Computed values

Q: What does r2SCAN ΔSCF on r2SCAN+rVV10 geometries give for a surface Ru atom (bonded to 6 Al and 4 Ru, and to P of the adsorbate; 0.1 Å above the adsorbate-free surface's top heavy atom) beside intact adsorbed PCl3 on clean RuAl(110) (surface concentration Γ = 1.00 nm⁻²) (remark: its lab check passed, but had no case like this; at best metastable, as a reacted form is lower)?
A: The core-level Ru 3d5/2 binding-energy shift (relative to the substrate's own line) is 0.45 eV, the initial-state part of the Ru 3d5/2 shift (relative to the substrate's own line) is 0.35 eV and the final-state (screening) part of the Ru 3d5/2 shift (relative to the substrate's own line) is 0.10 eV.